Crystal; System; Functional; Remark; Result
MoSSe bilayer on the AbA BcB-to-AbA CaC sliding path, upper layer S-Mo-Se and lower layer Se-Mo-S (bottom to top); εxx = εyy = -2%, atomic planes listed from the bottom, A/B/C for anions and a/b/c for cations; r2SCAN+rVV10; not checked against measurements; "lattice constant (fixed at the lone layer's with this strain) 3.171 Å; magnitude of the electrostatic potential step across a lone MoSSe layer on this lattice 0.759 V; change in the electrostatic potential step (vacuum above minus below) 120.7 mV; switchable 2D polarization (half the magnitude of the change in the vertical dipole per area) 0.534 pC/m; interlayer binding energy 22.10 meV/Å²; sliding barrier 14.70 meV per unit cell"
MoS₂ (6 layers, AbA CaC AbA CaC AbA BcB); stacking listed bottom to top, anions in uppercase; DFT-LDA; not checked against measurements; "lattice constant (fixed at the lone layer's) 3.120 Å; electrostatic potential step (vacuum above minus below) -83.3 mV; out-of-plane 2D polarization (positive upward) -0.738 pC/m"
bilayer of MoSiGeN4 (N-Si-N-Mo-N-Ge-N from the bottom) on MoSi2N4 sliding from AbBcBbA BcCaCcB to AbBcBbA CaAbAaC stacking; stacking order: bottom → top, anions: uppercase, in-plane lattices: strained to match; r2SCAN+rVV10; not checked against measurements; "lattice constant 2.915 Å; biaxial strain of the MoSi2N4 layer 0.85 %; biaxial strain of the MoSiGeN4 (N-Si-N-Mo-N-Ge-N from the bottom) layer -0.91 %; magnitude of the electrostatic potential step across a lone MoSiGeN4 layer on this lattice 0.579 V; change in the electrostatic potential step (vacuum above minus below) -286.5 mV; switchable 2D polarization (half the magnitude of the change in the vertical dipole per area) 1.268 pC/m"
α-In₂Se₃-prototype monolayer GaInSSe₂ (top to bottom Se-In-S-Ga-Se); relaxed starting from the polar arrangement, bottom metal 4-fold, top metal 6-fold coordinated; r2SCAN meta-GGA; not checked against measurements; "lattice constant 3.895 Å; thickness between its outer atomic planes 6.27 Å; height of the middle anion above the metals' mean 0.286 Å; out-of-plane 2D polarization (positive upward) -13.38 pC/m; electrostatic potential step (vacuum above minus below) -1.511 V"
a parallel bilayer of H-WTe2 sliding from AbA BcB to AbA CaC stacking; sites lettered from the bottom, anions in capitals; optB86b-vdW; not checked against measurements; "lattice constant (fixed at the lone layer's) 3.527 Å; change in the electrostatic potential step (vacuum above minus below) 108.8 mV; switchable 2D polarization (half the magnitude of the change in the vertical dipole per area) 0.482 pC/m; 2D elastic constant C11 of one layer 94.8 N/m; 2D elastic constant C12 of one layer 15.5 N/m"
bilayer of GaSe-type Ga2SSe (Se-Ga-Ga-S from the bottom) on PtSe2 sliding from AbC AbbA to AbC BccB stacking; stacking order: bottom → top, anions: uppercase, in-plane lattices: strained to match; DFT-LDA; not checked against measurements; "lattice constant 3.648 Å; change in the electrostatic potential step (vacuum above minus below) -120.1 mV; switchable 2D polarization (half the magnitude of the change in the vertical dipole per area) 0.532 pC/m; sliding barrier (out of AbC AbbA stacking) 18.62 meV per unit cell; sliding barrier per area (out of AbC AbbA stacking) 1.616 meV/Å²; sliding barrier (out of AbC BccB stacking) 16.95 meV per unit cell"
monolayer CuBiP₂S₆ in the CuInP₂S₆ structure; relaxed from a polar start, dipole up; DFT-LDA; "not checked against measurements; another form is lower than the polar one"; "lattice constant 6.134 Å; thickness between its outer atomic planes 3.39 Å; out-of-plane 2D polarization (positive upward) 2.37 pC/m; electrostatic potential step (vacuum above minus below) 0.267 V"
HfSSe(Se-Hf-S)/ZrS₂ on sliding AbC AbC → AbC BcA, HfSSe on top and its atoms listed from the bottom; stacking order: bottom → top, anions: uppercase, in-plane lattices: strained to match; rev-vdW-DF2; not checked against measurements; "lattice constant 3.667 Å; change in the electrostatic potential step (vacuum above minus below) 14.9 mV; switchable 2D polarization (half the magnitude of the change in the vertical dipole per area) 0.066 pC/m"
CdCl₂ bilayer with antiparallel layers shifting laterally from AbC AcB to AbC BaC stacking order; stacking listed bottom to top, anions in uppercase; optB86b-vdW; not checked against measurements; "lattice constant (fixed at the lone layer's) 3.819 Å; change in the electrostatic potential step (vacuum above minus below) 13.4 mV; switchable 2D polarization (half the magnitude of the change in the vertical dipole per area) 0.059 pC/m; peak interlayer shear stress 252 MPa; 2D elastic constant C11 of one layer 30.9 N/m; 2D elastic constant C12 of one layer 10.1 N/m"
bilayer of α-In2Se3-type Ga2Te3 (fourfold side up) on α-In2Se3-type Ga2Te3 (fourfold side down) sliding from AbBcA BcAaB to AbBcA CaBbC stacking; stacking listed bottom to top, anions in uppercase; optB86b-vdW; "not checked against measurements; a layer's own planes slip at some shifts, so it may keep its form only by symmetry"; lattice constant (fixed at the lone layer's) 4.109 Å
α-In₂Se₃-type monolayer of Al₂Se₂Te (Se-Al-Te-Al-Se from the bottom); relaxed starting from the polar arrangement, bottom metal 4-fold, top metal 6-fold coordinated; r2SCAN meta-GGA; "not checked against measurements; another form is lower than the polar one"; "lattice constant 3.852 Å; thickness between its outer atomic planes 6.54 Å; height of the middle anion above the metals' mean 0.378 Å; out-of-plane 2D polarization (positive upward) -15.12 pC/m; electrostatic potential step (vacuum above minus below) -1.707 V"
bilayer of GaSe-type Ga2SeTe (Se-Ga-Ga-Te from the bottom) on ZrSe2 sliding from AbC AccA to AbC BaaB stacking; stacking order: bottom → top, anions: uppercase, in-plane lattices: strained to match; DFT-LDA; not checked against measurements; lattice constant 3.789 Å
SnSSe(S-Sn-Se)/HfSe₂ on sliding AbC AbC → AbC BcA, SnSSe on top and its atoms listed from the bottom; stacking order: bottom → top, anions: uppercase, in-plane lattices: strained to match; optB86b-vdW; not checked against measurements; "lattice constant 3.739 Å; change in the electrostatic potential step (vacuum above minus below) -2.5 mV; switchable 2D polarization (half the magnitude of the change in the vertical dipole per area) 0.011 pC/m"
two α-In₂Se₃-type In₂S₃ layers, the upper one fourfold side down and the lower one fourfold side up, sliding from AcBbA BcCaB to AcBbA CaAbC stacking; εxx = εyy = +2%, atomic planes listed from the bottom, A/B/C for anions and a/b/c for cations; optB86b-vdW; "not checked against measurements; a layer's own planes slip at some shifts, so it may keep its form only by symmetry"; "lattice constant (fixed at the lone layer's with this strain) 3.960 Å; change in the electrostatic potential step (vacuum above minus below) -57.4 mV; switchable 2D polarization (half the magnitude of the change in the vertical dipole per area) 0.254 pC/m; peak interlayer shear stress 389 MPa"
bilayer of GaSe-type GaInS2 (S-Ga-In-S from the bottom) on PtSe2 sliding from AbC AccA to AbC BaaB stacking; stacking order: bottom → top, anions: uppercase, in-plane lattices: strained to match; DFT-LDA; not checked against measurements; "lattice constant 3.669 Å; change in the electrostatic potential step (vacuum above minus below) -133.2 mV; switchable 2D polarization (half the magnitude of the change in the vertical dipole per area) 0.590 pC/m; sliding barrier (out of AbC BaaB stacking) 23.33 meV per unit cell; sliding barrier per area (out of AbC BaaB stacking) 2.001 meV/Å²; sliding barrier (out of AbC AccA stacking) 22.09 meV per unit cell"
bilayer of MoSiGeN4 (N-Si-N-Mo-N-Ge-N from the bottom) on WSi2N4 sliding from AbBcBbA BaAcAaB to AbBcBbA CbBaBbC stacking; stacking order: bottom → top, anions: uppercase, in-plane lattices: strained to match; optB86b-vdW; not checked against measurements; "lattice constant 2.930 Å; change in the electrostatic potential step (vacuum above minus below) 0.1 mV; switchable 2D polarization (half the magnitude of the change in the vertical dipole per area) 0.000 pC/m; peak interlayer shear stress (out of AbBcBbA BaAcAaB stacking) 1204 MPa"
monolayer MgCl₂ on monolayer PtS₂ (parallel, AbC AbC → AbC BcA sliding); stacking order: bottom → top, anions: uppercase, in-plane lattices: strained to match; rev-vdW-DF2; not checked against measurements; "lattice constant 3.574 Å; change in the electrostatic potential step (vacuum above minus below) -80.9 mV; switchable 2D polarization (half the magnitude of the change in the vertical dipole per area) 0.358 pC/m; peak interlayer shear stress (out of AbC AbC stacking) 294 MPa"
4-layer GaSe with AbbA CaaC AccA CaaC stacking; stacking listed bottom to top, anions in uppercase; optB86b-vdW; not checked against measurements; "lattice constant (fixed at the lone layer's) 3.773 Å; electrostatic potential step (vacuum above minus below) 24.2 mV; out-of-plane 2D polarization (positive upward) 0.214 pC/m"
parallel bilayer of Sb2Te3 sliding from AbCaB CaBcA to AbCaB AbCaB stacking; stacking listed bottom to top, anions in uppercase; DFT-LDA; not checked against measurements; "lattice constant (fixed at the lone layer's) 4.208 Å; sliding barrier (out of AbCaB CaBcA stacking) 87.92 meV per unit cell; sliding barrier per area (out of AbCaB CaBcA stacking) 5.733 meV/Å²; sliding barrier (out of AbCaB AbCaB stacking) 12.34 meV per unit cell; peak interlayer shear stress (out of AbCaB CaBcA stacking) 1037 MPa"
parallel bilayer of GaSe-type AlSe on SnS2 sliding from AbC AbbA to AbC BccB stacking; stacking order: bottom → top, anions: uppercase, in-plane lattices: strained to match; rev-vdW-DF2; not checked against measurements; "lattice constant 3.716 Å; change in the electrostatic potential step (vacuum above minus below) -20.5 mV; switchable 2D polarization (half the magnitude of the change in the vertical dipole per area) 0.091 pC/m"
bilayer of H-WSeTe (Se-W-Te from the bottom) on H-WSeTe (Te-W-Se from the bottom) sliding from AbA BcB to AbA CaC stacking; stacking listed bottom to top, anions in uppercase; r2SCAN+rVV10; not checked against measurements; "lattice constant (fixed at the lone layer's) 3.419 Å; magnitude of the electrostatic potential step across a lone H-WSeTe layer on this lattice 0.748 V; change in the electrostatic potential step (vacuum above minus below) 129.7 mV; switchable 2D polarization (half the magnitude of the change in the vertical dipole per area) 0.574 pC/m; interlayer binding energy 21.74 meV/Å²; sliding barrier 17.41 meV per unit cell"